* a-In–Ga–Zn–O with cation ratio In:Ga:Zn = 2:1:3, Zn atom (bonded to 4 O at 1.88 to 2.09 Å), defect-free, melt-quenched sample 4: r2SCAN with semicore states (remark: such values missed their lab check; a learned potential made the glass) C_Q (e²qQ/h) of ⁶⁷Zn -23.9 MHz
* a-In–Ga–Zn–O with cation ratio In:Ga:Zn = 1:2:1, Zn atom (with a share of the trapped electrons; neighbours O at 1.97, 2.11 and 2.15 Å; nearest metal Ga at 2.58 Å; 1.71 Å from the defect) at an O vacancy holding one H (charge -1; as H on metal; the missing O was bonded to 1 In, 1 Ga and 1 Zn; nearest metals Ga at 1.6 Å, Zn at 1.7 Å, In at 2.5 Å, Zn at 3.2 Å and Ga at 3.2 Å): LAK on r2SCAN geometries (remark: such values missed their lab check; a learned potential made the glass; metals trap two of the electrons, and in HSE06 such forms are almost never as stable as charge +1) C_Q (e²qQ/h) of ⁶⁷Zn 18.1 MHz, quadrupole asymmetry parameter η 0.46
* amorphous Ga-Zn oxide (Ga:Zn = 1:5), Zn atom (bonded to 4 O; 3.45 Å from the defect) at an O vacancy holding one H (charge +1; as H on metal; the missing O was bonded to 4 Zn; nearest metals Zn at 1.6 Å, Zn at 2.0 Å, Zn at 2.1 Å, Zn at 2.9 Å and Zn at 3.5 Å): LAK on r2SCAN geometries (remark: such values missed their lab check; a learned potential made the glass) C_Q (e²qQ/h) of ⁶⁷Zn 13.4 MHz
* a-In–Ga–Zn–O with cation ratio In:Ga:Zn = 5:1:6, Zn atom (bonded to 4 O at 1.94 to 2.07 Å), defect-free, melt-quenched sample 7: LAK on r2SCAN geometries (remark: such values missed their lab check; a learned potential made the glass) C_Q (e²qQ/h) of ⁶⁷Zn 27.6 MHz
* a-InGaZnO4, Zn atom (bonded to 4 O; 3.65 Å from the defect) at an O vacancy holding one H (charge -1; as H on metal; the missing O was bonded to 2 Ga and 1 Zn; nearest metals Ga at 1.5 Å, Ga at 1.5 Å, Zn at 2.0 Å, Zn at 3.8 Å and In at 3.8 Å): LAK on r2SCAN geometries (remark: such values missed their lab check; a learned potential made the glass; metals trap two of the electrons, and in HSE06 such forms are almost never as stable as charge +1) C_Q (e²qQ/h) of ⁶⁷Zn -12.5 MHz
* amorphous In-Zn oxide (In:Zn = 1:3), Zn atom (bonded to 4 O; 3.08 Å from the defect) at an O vacancy with one H 2.5 Å away (charge -1; as H on metal; the missing O was bonded to 1 In and 3 Zn; the metals nearest to the vacant site are Zn at 1.5 Å, Zn at 1.7 Å, In at 2.1 Å, Zn at 2.1 Å and Zn at 3.1 Å): DFT-r2SCAN (remark: such values missed their lab check; a learned potential made the glass; it may ionize in a larger cell; metals trap two of the electrons, and in HSE06 such forms are almost never as stable as charge +1) C_Q (e²qQ/h) of ⁶⁷Zn -16.0 MHz, quadrupole asymmetry parameter η 0.51
* a-Ga-Zn-O (cation ratio Ga:Zn = 2:1), Zn atom (bonded to 4 O at 1.84 to 2.07 Å), defect-free, melt-quenched sample 5: LAK on r2SCAN geometries (remark: such values missed their lab check; a learned potential made the glass) C_Q (e²qQ/h) of ⁶⁷Zn -30.6 MHz
* amorphous In-Zn oxide (In:Zn = 1:2), Zn atom (bonded to 4 O; 2.53 Å from the defect) at an O vacancy (charge +2; the missing O was bonded to 2 In and 2 Zn; nearest metals In at 2.4 Å, In at 2.4 Å, Zn at 2.5 Å, Zn at 2.5 Å and Zn at 2.8 Å): DFT-r2SCAN (remark: such values missed their lab check; a learned potential made the glass; includes a lasting rearrangement of the glass) C_Q (e²qQ/h) of ⁶⁷Zn -13.5 MHz, quadrupole asymmetry parameter η 0.54
* a-Ga-Zn-O (cation ratio Ga:Zn = 1:1), Zn atom (bonded to 4 O; 3.60 Å from the defect) at interstitial H (charge +1; as a hydroxyl; nearest metals Ga at 2.4 Å, Zn at 2.6 Å, Ga at 2.7 Å, Zn at 2.9 Å and Ga at 3.1 Å): LAK on r2SCAN geometries (remark: such values missed their lab check; a learned potential made the glass) C_Q (e²qQ/h) of ⁶⁷Zn -20.6 MHz
* a-In–Ga–Zn–O with cation ratio In:Ga:Zn = 3:1:1, Zn atom (bonded to 4 O; 3.97 Å from the defect) at an O vacancy holding one H (charge +1; as H on metal; the missing O was bonded to 2 In and 2 Zn; nearest metals Zn at 1.9 Å, Zn at 1.9 Å, In at 2.1 Å, In at 2.5 Å and Zn at 3.7 Å): HSE06 on r2SCAN geometries (remark: such values missed their lab check; a learned potential made the glass) C_Q (e²qQ/h) of ⁶⁷Zn 19.3 MHz
* a-In-Zn-O (cation ratio In:Zn = 1:1), Zn atom (bonded to 4 O; 3.23 Å from the defect) at an O vacancy holding one H (charge -1; as H on metal; the missing O was bonded to 3 In; nearest metals In at 2.1 Å, In at 2.2 Å, In at 2.3 Å, Zn at 3.1 Å and Zn at 3.2 Å): HSE06 on r2SCAN geometries (remark: such values missed their lab check; a learned potential made the glass; it may ionize in a larger cell; metals trap two of the electrons, and in HSE06 such forms are almost never as stable as charge +1) C_Q (e²qQ/h) of ⁶⁷Zn 18.4 MHz
* a-In–Ga–Zn–O with cation ratio In:Ga:Zn = 1:3:6, Zn atom (neighbours O at 1.98, 2.02 and 2.03 Å; H at 1.69 Å; nearest metal Zn at 2.86 Å; 1.69 Å from the defect) at an O vacancy holding one H (charge -1; as H on metal; the missing O was bonded to 1 Ga and 3 Zn; nearest metals Zn at 1.5 Å, Ga at 1.7 Å, Zn at 2.0 Å, Zn at 2.3 Å and Ga at 3.5 Å): DFT-r2SCAN (remark: such values missed their lab check; a learned potential made the glass; metals trap two of the electrons, and in HSE06 such forms are almost never as stable as charge +1) C_Q (e²qQ/h) of ⁶⁷Zn 27.0 MHz, quadrupole asymmetry parameter η 0.31
* a-In–Ga–Zn–O with cation ratio In:Ga:Zn = 4:1:1, Zn atom (bonded to 4 O; 3.86 Å from the defect) at an O vacancy holding two H (charge 0; as two H on metals; the missing O was bonded to 3 In and 1 Zn; nearest metals In at 2.2 Å, Zn at 2.2 Å, In at 2.3 Å, In at 2.5 Å and Ga at 3.2 Å): HSE06 on r2SCAN geometries (remark: such values missed their lab check; a learned potential made the glass) C_Q (e²qQ/h) of ⁶⁷Zn -28.3 MHz
* a-In-Zn-O (cation ratio In:Zn = 1:5), Zn atom (with a share of the trapped electrons; neighbours O at 1.97, 2.04 and 2.10 Å; nearest metal Zn at 2.58 Å; 1.64 Å from the defect) at an O vacancy with one H 2.2 Å away (charge -1; as H on metal; the missing O was bonded to 4 Zn; the metals nearest to the vacant site are Zn at 1.6 Å, Zn at 1.6 Å, Zn at 1.9 Å, Zn at 2.3 Å and Zn at 3.4 Å): DFT-r2SCAN (remark: such values missed their lab check; a learned potential made the glass; it may ionize in a larger cell; metals trap two of the electrons, and in HSE06 such forms are almost never as stable as charge +1) C_Q (e²qQ/h) of ⁶⁷Zn -17.7 MHz, quadrupole asymmetry parameter η 0.43
* a-In–Ga–Zn–O with cation ratio In:Ga:Zn = 2:1:1, Zn atom (bonded to 4 O; 3.74 Å from the defect) at an O vacancy with one H 3.1 Å away (charge -1; as H on metal; the missing O was bonded to 1 Ga and 2 Zn; the metals nearest to the vacant site are Zn at 1.6 Å, Ga at 1.6 Å, Zn at 2.2 Å, Zn at 2.6 Å and In at 3.3 Å): DFT-r2SCAN (remark: such values missed their lab check; a learned potential made the glass; the structure isn't a minimum in HSE06; it may ionize in a larger cell; metals trap two of the electrons, and in HSE06 such forms are almost never as stable as charge +1) C_Q (e²qQ/h) of ⁶⁷Zn 21.1 MHz, quadrupole asymmetry parameter η 0.89
* a-Ga-Zn-O (cation ratio Ga:Zn = 1:2), Zn atom (neighbours O at 1.87, 1.88 and 1.99 Å; nearest metal Zn at 2.84 Å; 2.83 Å from the defect) at an O vacancy (charge +2; the missing O was bonded to 2 Ga and 1 Zn; nearest metals Zn at 2.8 Å, Ga at 2.9 Å, Ga at 3.0 Å, Zn at 3.0 Å and Ga at 3.3 Å): DFT-r2SCAN (remark: such values missed their lab check; a learned potential made the glass; includes a lasting rearrangement of the glass) C_Q (e²qQ/h) of ⁶⁷Zn 52.2 MHz, quadrupole asymmetry parameter η 0.51
* amorphous In-Zn oxide (In:Zn = 2:1), Zn atom (bonded to 4 O; 4.00 Å from the defect) at an O vacancy holding one H (charge +1; as H on metal; the missing O was bonded to 4 In; nearest metals In at 2.1 Å, In at 2.2 Å, In at 2.4 Å, In at 2.8 Å and Zn at 3.7 Å): LAK on r2SCAN geometries (remark: such values missed their lab check; a learned potential made the glass; the structure isn't a minimum in HSE06) C_Q (e²qQ/h) of ⁶⁷Zn 21.6 MHz
* amorphous In-Ga-Zn oxide (In:Ga:Zn = 1:4:1), Zn atom (bonded to 4 O; 3.58 Å from the defect) at interstitial H (charge -1; as H on metal; nearest metals Ga at 1.6 Å, Zn at 1.8 Å, Ga at 2.8 Å, Ga at 2.9 Å and In at 3.1 Å): DFT-r2SCAN (remark: such values missed their lab check; a learned potential made the glass; usually not the lowest form at this charge; includes a lasting rearrangement of the glass) C_Q (e²qQ/h) of ⁶⁷Zn -22.7 MHz, quadrupole asymmetry parameter η 0.43
* a-In–Ga–Zn–O with cation ratio In:Ga:Zn = 5:1:3, Zn atom (bonded to 4 O at 1.88 to 1.99 Å), defect-free, melt-quenched sample 5: r2SCAN with semicore states (remark: such values missed their lab check; a learned potential made the glass) C_Q (e²qQ/h) of ⁶⁷Zn -19.0 MHz
* a-In–Ga–Zn–O with cation ratio In:Ga:Zn = 1:1:2, Zn atom (bonded to 4 O; to 5 O without the defect; 2.62 Å from the defect) at an O vacancy holding two H (charge +2; as one H on metal and a hydroxyl; the missing O was bonded to 2 In and 2 Zn; nearest metals Zn at 1.9 Å, In at 2.2 Å, In at 2.5 Å, Zn at 2.6 Å and Ga at 3.3 Å): LAK on r2SCAN geometries (remark: such values missed their lab check; a learned potential made the glass) C_Q (e²qQ/h) of ⁶⁷Zn 20.8 MHz
* a-In–Ga–Zn–O with cation ratio In:Ga:Zn = 1:1:4, Zn atom (bonded to 4 O; to 5 O without the defect; 1.98 Å from the defect) at an O vacancy (charge +2; the missing O was bonded to 1 Ga and 3 Zn; nearest metals Ga at 1.8 Å, Zn at 2.0 Å, Zn at 2.3 Å, Zn at 2.5 Å and Ga at 2.9 Å): HSE06 on r2SCAN geometries (remark: such values missed their lab check; a learned potential made the glass) C_Q (e²qQ/h) of ⁶⁷Zn -30.2 MHz
* a-In–Ga–Zn–O with cation ratio In:Ga:Zn = 1:3:2, Zn atom (bonded to 4 O; 3.59 Å from the defect) at an O vacancy with one H 3.6 Å away (charge -1; as H on metal; the missing O was bonded to 1 Ga and 3 Zn; the metals nearest to the vacant site are Zn at 1.2 Å, Ga at 1.6 Å, Zn at 2.4 Å, Ga at 3.0 Å and Ga at 3.5 Å): LAK on r2SCAN geometries (remark: such values missed their lab check; a learned potential made the glass; metals trap two of the electrons, and in HSE06 such forms are almost never as stable as charge +1) C_Q (e²qQ/h) of ⁶⁷Zn 15.1 MHz